We ran OFR2 on VPt2S6 in P-3m1 (at 8 GPa) and found that its net moment is 0.14 μB per atom.
We ran HSE06 on PbHg3S4 in P-43m, no. 215 and found that its calculated smallest direct gap is 2.010 eV, its hole mass (harmonic mean over directions) is 1.311 m_e, its shear modulus (Hill average) is 7.50 GPa, its Young's modulus (Hill average) is 21.47 GPa, its elastic constant C11 is 62.16 GPa and its elastic constant C12 is 47.06 GPa.
We ran MACE-MPA-0 (machine-learned potential) on Cd6HfO8 in Fm-3m, no. 225 (under 2 GPa) and found that its volume is 14.2 Å³ per atom.
When AsSeBr in P63mc is calculated with rev-vdW-DF2, the volume is 25.9 Å³ per atom.